{"formula": "first intermediate in the aqueous cleavage of the Si-N bond of SiF3-N(SiH3)2 (a cluster model of silicon nitride) by water (helped by F⁻)", "case": "3 further explicit waters, etchant at 1 mol/L, associative path; at this point: adduct", "xc": "B3LYP-D4/C-PCM", "Si-N distance (bond to the leaving group) [Å]": 1.733}
{"formula": "gas-phase ligand exchange Ru(Me-amd)2(CO)2 + Si2H6 → RuH(Me-amd)(CO)2 + CH3NC(CH3)N(CH3)SiH2SiH3", "case": "Me-amd: N,N'-dimethylacetamidinate", "xc": "ωB97X-D3(BJ)", "Si-N distance (new bond in the second product) [Å]": 1.77, "Si-N Mayer bond order (new bond in the second product)": 1.12, "Hirshfeld charge on the Si at the reaction site in the second product [e]": 0.25}
{"formula": "third transition state in the aqueous cleavage of the Si-N bond of Si(OH)2-NH in the ring Si(OH)2NH(SiH2NH)3 (a cluster model of silicon nitride) by water", "case": "3 further explicit waters, in pure water, associative path; at this point: Si-N breaks", "xc": "B3LYP-D4/C-PCM", "Si-N distance (bond to the leaving group) [Å]": 2.376, "magnitude of the imaginary frequency [cm-1]": 164}
{"formula": "eighth transition state in the aqueous cleavage of the Si-N bond of Si(NH2)3-NHSi(OH)3 (a cluster model of silicon nitride) by water (helped by H3PO4)", "case": "3 further explicit waters, etchant at 1 mol/L, associative path; at this point: H transfer", "xc": "B3LYP-D4/C-PCM", "Si-N distance (bond to the leaving group) [Å]": 1.811, "magnitude of the imaginary frequency [cm-1]": 996}